Be$_5$Cd$_2$Te$_7$ in R3m, rhombohedral was studied in GGA-PBEsol, where its volume per atom equals 25.2 Å³/atom.